Computed values

ZnSnP2 [Fdd2, No. 43] by MACE-MPA-0+D3(BJ) (machine-learned potential) → mean atomic volume 22.6 Å^3/atom
ordered Cs0.5Rb0.5O(1 0 0) slab [Imm2, No. 44], 10.5 Å thick layer by PBE+D3 → ionization potential (IP) 1.97 eV
HfTiO4 [I-4m2] by hybrid DFT (HSE06) → calculated E_g 3.72 eV; vs experimental value: HfTiO4 (orthorhombic, Pbcn): optical gap 3.42 eV (film, annealed, indirect allowed transition, XPS Hf:Ti 0.38:0.62, optical absorption)
FeNi [P-6m2, No. 187] by DFT (PBE) → enthalpy of formation 0.01 eV atom⁻¹